Simulation summary

SnSrO3 (Imma), Ge at the Sn position (GeSn), substitution level 1/6; SG4; calculated maximum gap around the Fermi energy 1.687 eV; calculated gap between the highest occupied and lowest unoccupied levels 1.687 eV [measured: undoped SnSrO3 (perovskite, Pnma): optical gap = 4.06 eV]
Fe4LuB (P6/mmm), neutral Lu vacancy defect (VLu) (20-fold site), supercell size: 36 atoms, reference: pure elements; r2SCAN+rVV10 (remark: doubtful: it includes the strain energy of another functional's geometry); energy of formation 5.4 eV
CaAl2Si2-type Mg2BaAs2; HSE06; unit cell dimension a 4.486 Å; lattice parameter c 7.739 Å; ρ 4.134 g/cc; mean nearest-neighbor separation 2.833 Å; shortest interatomic distance d_min 2.706 Å
Mo2Si3C5 (Cm), neutral Mo vacancy defect (VMo), 30-atom host supercell; GAM (remark: doubtful: the average over energy may be far from the value at the Fermi level itself, and can even change the other way); average DOS within approximately ±0.4 eV of the Fermi level 0.408 states/eV per atom
ZnAg2Ca3(101) surface (P4/mmm), film thickness 13.8 Å; r2SCAN; calculated band gap Eg 0.0 eV
Hg6CdMgSe8 (Amm2); HSE06; calculated maximum gap around the Fermi energy 0.372 eV; calculated gap between the highest occupied and lowest unoccupied levels 0.372 eV
Ga6P2As3Sb (Pmm2), neutral Sb-on-P antisite, 24-atom cell, from the pure elements; TM (remark: doubtful: it includes the strain energy of another functional's geometry); energy of formation 0.7 eV
Sr2Au5Al5 (Pmmm), In substituting for Al (next to 3 Al and 5 Au), 1 in 10; r2SCAN; substitution energy E_sub 0.3 eV
Be3HgZn2Te6 (P3m1), Cl substituting for Te (next to 3 Be and 1 Zn), 1 in 18; PBEsol; substitution energy E_sub 0.9 eV
VMoCr2N4 (P-6m2); HSE06; calculated band gap Eg 0.0 eV
Cu2Te (C2/m), neutral Te on the Cu site (TeCu) (11-fold site), Cu-rich environment, 24 atoms per supercell; r2SCAN+D3(BJ)-ATM (remark: doubtful: it includes the strain energy of another functional's geometry); energy of formation 2.3 eV
In2PtBa(001) surface (Cmcm), film thickness 12.0 Å; PBEsol; electron work function 3.8 eV
chalcopyrite CdGeAs2; r2SCAN; ρ 5.493 g/cc; mean nearest-neighbor separation 2.498 Å; unit cell dimension a 5.985 Å; lattice parameter c 11.31 Å; average distance between As and its 4 nearest neighbours 2.548 Å [measured: density = 5.612 g/cm³ (chalcopyrite, 298 K, X-ray), a = 5.943, c = 11.217 Å (tetragonal)]
Ag2PbBr4 (C2/m), (110) surface, 4.2 Å film; HSE06; calculated direct gap Eg,dir 2.585 eV
scheelite-type MoCaO4, Ni at the Mo position (NiMo), substitution level 1/4; HSE06 (remark: doubtful: it includes the strain energy of another functional's geometry); substitution energy E_sub 10.8 eV
HfZrSe2Te2 (Pm), sheet, 2 layers; LDA; average DOS within approximately ±0.2 eV of the Fermi level 0.167 states/eV per atom
LuY2LaO6 (R3), Al at the Y position (AlY) (site 1 of 2), substitution level 1/6; B3LYP; calculated maximum gap around the Fermi energy 5.941 eV; calculated gap between the highest occupied and lowest unoccupied levels 5.941 eV
NbMo3S6Se2 (Pm), Sb substituting for Se (next to 1 Mo and 2 Nb), 1 in 4; r2SCAN+D3(BJ); unit cell dimension a 5.618 Å; lattice parameter b 3.194 Å; lattice parameter c 12.78 Å; doped-site bond distance d_avg, averaged over the 3 nearest neighbours 2.875 Å; per-atom volume change ΔV/V0 1.404 %
CdZnPb2As4 (I-4); PBEsol+D3(BJ); average DOS within approximately ±0.4 eV of the Fermi level 0.132 states/eV per atom
AlMn (Pm-3m), Ta at the Al position (TaAl), substitution level 1/16; optB88-vdW (remark: doubtful); total spin moment ms of the cell 28.69 μ_B
Nb2ZrHfSe6Te2 (Pm); rVV10; average DOS within approximately ±0.4 eV of the Fermi level 0.535 states/eV per atom; modulus of rigidity (Hill average) 23.86 GPa; Young's modulus (Voigt–Reuss–Hill average) 59.11 GPa; ω_max(Γ) of the simulation cell 262.0 cm-1; energy of mixing ΔE_mix (reference states: HfNbSe3Te and ZrNbSe3Te, both in space group Pm) 2.143 meV atom⁻¹; polycrystalline Poisson's ratio ν (Hill average) 0.239
Ba2SbTe5 (I4mm), Sn substituting for Sb, 1 in 4; HSE12s; average DOS within approximately ±0.4 eV of the Fermi level 0.180 states/eV per atom
W2SiC (Pmm2); PET-MAD-S 1.6 (machine-learned potential); bulk modulus B 268 GPa
CaNiSi3 (I4mm), neutral Ca vacancy, 25-atom cell; MS-B86bl; average DOS within approximately ±0.4 eV of the Fermi level 0.312 states/eV per atom